At the transition-state theory on rev-vdW-DF2//r2SCAN+rVV10 level, the reaction O-H* + O-WF5* → (O)2WF4* + HF (later ligand exchange; following O-H* + WF6 → O-WF5* + HF; the grafted W is bonded to one O of the surface) on SiO2(101) surface (α-cristobalite) bearing 4.9 OH/nm² as single silanols (1.63 nm² cell) (remark: r2SCAN+rVV10 missed its lab check on barriers) shows a log10 of the rate constant of crossing the barrier in s⁻¹ (100 °C) of -6.1, a log10 of the rate constant of crossing the barrier in s⁻¹ (200 °C) of -2.4, a log10 of the rate constant of crossing the barrier in s⁻¹ (300 °C) of 0.0 and a log10 of the rate constant of crossing the barrier in s⁻¹ (400 °C) of 1.7.